Computed values

B2 WMo (Pm-3m, cubic), ε_biax = -1% in the (001) plane; DFT (LDA); electronic DOS in a window of about ±0.2 eV centered on the Fermi energy: 0.524 states/eV per atom; average v_F: 6.618 10⁵ m/s; E(ε) − E(0): 6.122 meV/atom; half-trace of the in-plane stress tensor (compression negative): -6.112 GPa
orthorhombic Ni2AgCu5 (Pmm2, orthorhombic), uniaxial [100] strain of -3%, laterally clamped; DFT (PBEsol); electronic DOS in a window of about ±0.2 eV centered on the Fermi energy: 0.491 states/eV per atom; E(ε) − E(0): 9.995 meV/atom; σ (uniaxial, tension positive): -9.619 GPa
YMnFeGe2 (I-4m2), +1.5% biaxial strain in the (001) plane, other dimensions held; HISS; electronic DOS in a window of about ±0.2 eV centered on the Fermi energy: 0.327 states/eV per atom; degree of spin polarisation around E_F: -25.28 %; maximum site-projected spin moment: 3.826 μ_B
trigonal Ni3CuAl2 (P3m1, trigonal), ε_biax = -1.2% in the (11-20) plane; hybrid DFT (HSE06); electronic DOS in a window of about ±0.2 eV centered on the Fermi energy: 0.390 states/eV per atom; E(ε) − E(0): 2.681 meV/atom; half-trace of the in-plane stress tensor (compression negative): -3.027 GPa